Computed values

Q: What does DFT (PBEsol) give for RuSe2 (P42/mnm)?
A: The density of states within about 0.2 eV of the Fermi energy is 0.457 states/eV per atom, the ħω_p (directional average) is 2.730 eV, the ab-plane unscreened plasma frequency is 2.899 eV, the ħω_p,c is 2.353 eV, the orientation-averaged ρλ product is 26.13 10⁻¹⁶ Ω m² and the product of resistivity and electron mean free path in the ab plane is 23.85 10⁻¹⁶ Ω m².

Task: estimate the DFT (PBE) result for hexagonal perovskite barium vanadium trisulfide.
Answer: density of states within about 0.2 eV of the Fermi energy 0.670 states/eV per atom, spin polarization near EF 81.71 % and largest local spin magnetic moment μ_spin 0.781 μB

Task: estimate the DFT (PBE) result for CaTiMoO6 (P312).
Answer: computed minimum direct band gap 2.852 eV

Q: What does HSE06 hybrid DFT give for Sr2ZnH6 (I4/mmm)?
A: The computed energy gap is 2.26 eV.

Task: estimate the DFT (PBEsol) result for CoNiC2 (P4/mmm).
Answer: density of states within about 0.2 eV of the Fermi energy 0.689 states/eV per atom, ⟨vF⟩ 4.084 10⁵ m/s, spin polarization near EF -23.66 % and largest local spin magnetic moment μ_spin 0.739 μB

Task: estimate the DFT (PBEsol) result for BaSb2 (P21/m) (+3% biaxial strain in the (001) plane).
Answer: computed energy gap 0.00 eV

Q: What does PET-OMAD-S (machine-learned potential) give for ordered Cu3Al0.5Ga0.5 (Pmm2)?
A: The bulk elastic modulus is 132 GPa.

Task: estimate the DFT (PBEsol) result for Pb3HfSnO7 (I4mm).
Answer: average volume per atom 14.7 Å3/atom

Q: What does vdW-DF-cx give for TaMo3S7Te (Cm)?
A: The E_form is -1.06 eV atom⁻¹.

Q: What does RPBE give for Hf6TaSi7 (C2/m) (remark: doubtful: it includes the strain energy of another functional's geometry)?
A: The E_form is -0.47 eV atom⁻¹.

Task: estimate the DFT-LDA result for ordered Si0.5Ge0.5 (P63/mmc).
Answer: density of states within about 0.2 eV of the Fermi energy 0.334 states/eV per atom, ⟨vF⟩ 11.91 10⁵ m/s and ΔE (vs. I-4m2 phase) 44.55 meV per atom

Task: estimate the r2SCAN+rVV10 result for KLaSn2O6 (P4/mmm).
Answer: average electron effective mass 0.24 m₀